DFT results

- Si(OH)<sub>3</sub>-NH<sub>2</sub> + H2O reaction in aqueous solution (Si–N cleavage, silicon nitride cluster model), in neat water with 3 additional explicit waters, associative route: r2SCAN-D4/SMD//B3LYP-D4 (remark: this method missed its lab check) Gibbs energy of the reactant complex relative to the separated reactants (25 °C) 1.8 kJ/mol, Gibbs energy of the first transition state relative to the separated reactants (Si-O forms and 2 H transfers, 25 °C) 35.9 kJ/mol, Gibbs energy of the intermediate relative to the separated reactants (adduct, 25 °C) -15.4 kJ/mol, Gibbs energy of the second transition state relative to the separated reactants (Si-N breaks, 25 °C) 0.5 kJ/mol, Gibbs energy of the product complex relative to the separated reactants (25 °C) -51.3 kJ/mol
- electron-induced cleavage of a free MgH(OH) molecule into neutral MgH, the OH⁺ fragment ion and 2 outgoing electrons: r2SCAN-D4//ωB97X-D3(BJ) (remark: not checked against measurements) thermochemical threshold energy at 0 K 17.54 eV
- magnesium aluminum oxide spinel, arsenic-on-aluminum substitution: DFT (r2SCAN) unpaired electrons (charge +2) 0.0, unpaired electrons (charge 0) 0.0, unpaired electrons (charge -2) 0.0, unpaired electrons (charge -3) 1, unpaired electrons (charge -4) 0.0, local moment on the As atom (charge -3, in its PAW sphere) 0.33 μB
- aqueous [Zn(NH3)3(OH)]⁺, tetrahedral, singlet: ωB97M-V/SMD//B3LYP-D4 with 12 explicit outer waters total intrinsic atomic orbital charge on the outer waters -0.02 e
- monoclinic (P21/c) HfO2 with Gd on 6.25% of the cation sites and compensating vacancies on 1.56% of the O sites, clamped to the polar phase's (111) plane at +2% biaxial strain, in its own lowest orientation, one quasi-random Hf30Gd2O63 cell: DFT (PBEsol) (remark: not checked against measurements) mean static permittivity (at fixed strain) 19.0, static permittivity normal to the film (at fixed strain, with its long axis at about 55° to the film's normal, its twofold axis at about 55° to the film's normal and the normal within its obtuse angle) 19.6, mean optical permittivity 5.04, lowest principal static permittivity (at fixed strain) 15.9, middle principal static permittivity (at fixed strain) 20.3, highest principal static permittivity (at fixed strain) 20.7
- Si0.5Ge0.5(100)-(2×1), with one H on each dimer atom versus amorphous SiO2 with 4.1 OH per nm², initial uptake of SiH4 with no inhibitor, precursor pressure of 10 Pa: transition-state theory on optB88-vdW//r2SCAN+rVV10 (no better than guessing on published processes) (remark: r2SCAN+rVV10 missed its lab check on sticking probabilities; first steps on ideal surfaces, not a film's selectivity; one patch of a glass that a learned potential made; the slab has a lower form; this approach missed its lab check on selectivity) log10 of the uptake rate on H-terminated SiGe over that on SiO2 (400 °C) -3.0, log10 of the uptake rate on H-terminated SiGe over that on SiO2 (500 °C) -2.4, log10 of the uptake rate on H-terminated SiGe over that on SiO2 (600 °C) -2.0
- (101) face of α-cristobalite (SiO<sub>2</sub>) bearing 4.9 single silanols (≡Si–OH) per square nanometre, reaction O-SiHCl2* + NH2 → O-SiCl2* + NH3 (hydrogen abstraction by a radical; following O-H* + SiHCl3 → O-SiHCl2* + HCl; the grafted Si is bonded to one O of the surface), simulation cell of area 1.63 nm²: HSE06-D3(BJ)//r2SCAN+rVV10 (remark: not checked against measurements) reaction energy (from the separated reactants to the separated products) -0.82 eV, reaction energy (from the separated reactants to the adsorbed products, before desorption) -0.91 eV, desorption energy of the gaseous product 0.09 eV
- bare ruthenium(0001), (1-ethyl-1,4-cyclohexadiene)(ethylbenzene)ruthenium adsorbed on a full inhibitor layer of bis(dimethylamino)dimethylsilane (bound by SiMe2(NMe2)2 → SiC6H17N2* + ½ H2; 1.9 per nm²), supercell area of 1.57 nm²: transition-state theory on r2SCAN+rVV10 (remark: not checked against measurements; with estimated vibrations) Arrhenius activation energy of molecular desorption (250 °C) 0.66 eV, log10 of the prefactor of molecular desorption in s⁻¹ (250 °C) 19.1, log10 of the rate constant of molecular desorption in s⁻¹ (150 °C) 11.2, log10 of the rate constant of molecular desorption in s⁻¹ (250 °C) 12.7
- amorphous oxide with a metal composition of In:Ga:Zn = 1:2:1, O atom (neighbours In at 2.06 Å (which has 5 O), In at 2.06 Å (5 O), In at 2.11 Å (5 O)), defect-free quenched configuration #1, spectral broadening 1 eV, measured ZnO peak used as the energy calibration standard: LAK with a full core hole on r2SCAN geometries (remark: such values missed their lab check; a learned potential made the glass) peak energy of the O K-edge absorption (5th of 5 peaks) 541.2 eV
- gaseous NbF3(NHMe), name: trifluoro(methylamido)niobium: ωB97M-V//ωB97X-D3(BJ) (remark: not checked against measurements) adiabatic electron affinity 1.04 eV
- Nb (niobium metal) [Im-3m], isolated [111] wire in vacuum, 1.73 nm in diameter,, 37-atom repeat unit, axial transport at 300 K: PBEsol on rescaled r2SCAN geometries (remark: not checked against measurements; functionals differ widely on its moments; its moments gain little, and may vanish with more k-points; the k-mesh may miscount a channel) ballistic conductance 25.5 G₀, ballistic conductance per cross-sectional area 0.856 ×10¹⁵ S/m², ratio to the bulk's ballistic conductance per area 0.446, ratio to the bulk's conductivity (at the same constant relaxation time) 0.246
- 4H-SiC [P63mc], Mn on Si's site, 4H polytype, charge +1, spin 1, on the hexagonal site of Si, about C3v symmetry, nucleus: C with 3 Si at 1.90 Å and 1 Mn at 1.92 Å, 1.92 Å from the atom with the most spin, mean of 4 alike: PBEsol on HSE06 geometries (remark: may be spin-contaminated) isotropic ¹³C hyperfine coupling a -13.6 MHz, axial ¹³C hyperfine coupling b (A∥ = a + 2b) -1.64 MHz, net spin on the atom (in its Voronoi cell) -0.037 electrons
- Cl/Si<sub>0.5</sub>Ge<sub>0.5</sub>(100)-(2×1) at a coverage of one Cl on each dimer atom, etch step (*GeCl)(*Si)2SiCl + HCl(g) → (*Si)2SiCl2 + *GeHCl (HCl breaking the Si-Ge dimer bond), Si site with initial bond lengths Si–Cl 2.05 Å, Si–Si 2.34 and 2.36 Å, Si–Ge 2.47 Å, cleavage of the 2.47 Å bond, 1.22 nm² surface cell: r2SCAN+rVV10 (remark: this method missed its lab check on barriers; one random arrangement of the alloy) activation barrier (from the adsorbed state) 1.69 eV, transition-state energy (relative to the separated reactants) 1.52 eV, reverse barrier 1.63 eV, overall barrier (largest rise from any state to a later one) 1.69 eV
- SOCl<sub>2</sub> on Si(100)-(2×1) bearing an OH–H pair on every dimer in the same-side (non-alternating) arrangement along the row, undissociated, 0.85 molecules/nm²: ωB97M-V//r2SCAN+rVV10 (remark: not checked against measurements; at best metastable, as a reacted form is lower in r2SCAN+rVV10) adsorption energy (negative if bound) -0.58 eV
- gas-phase silylation SiH(N(CH3)2)3 + SiH4 → CH3N(CH3)SiH(SiH3)N(CH3)CH3 + HN(CH3)2: ωB97M-V//ωB97X-D3(BJ) (remark: not checked against measurements) activation enthalpy at 298 K (from separated reactants, singlet path) 181.4 kJ/mol
- unimolecular gas-phase decomposition of Ge(NH<sub>2</sub>) to Ge + NH<sub>2</sub>: r2SCAN-D4//ωB97X-D3(BJ) (remark: not checked against measurements; an atom's spin-orbit lowering may be too small) bond dissociation energy at 0 K 3.61 eV